Calculated properties

[r2SCAN+rVV10] alpha-cristobalite SiO2 (101) surface carrying 4.9 × 10¹⁴ single silanols/cm², band of the C-C stretch of CH3 bonded to C (mixed with the symmetric N-C stretch of CH2 bonded to C and N; rock of CH3 bonded to C; the higher in wavenumber of 2 such; 5 modes per cell) at the reacting site after the step O-H* + Hf(NEt2)4 → O-Hf(NEt2)3* + HNEt2, in-plane cell area of 1.6 nm² (remark: the product may have lower forms): average length of the stretching bonds = 1.524 Å, Cartesian interatomic force constant along the bond = 17.9 eV/Å², relative weight of the specified vibration in the band = 44 %